First-principles data

Task: estimate the HSE06 on r2SCAN geometries result for a Ga atom (neighbours O at 1.81, 1.84, 1.85 and 1.87 Å; nearest metal Ga at 3.02 Å; 3.94 Å from the defect) at an O vacancy (charge +2; the missing O was bonded to 3 Ga; nearest metals Ga at 2.4 Å, Ga at 2.5 Å, Ga at 2.7 Å, Ga at 3.1 Å and Ga at 3.7 Å) in glassy Ga<sub>2</sub>O<sub>3</sub> (remark: such values missed their lab check; a learned potential made the glass; includes a lasting rearrangement of the glass).
Answer: NQCC C_Q for Ga-71 10.3 MHz and η (EFG) 0.87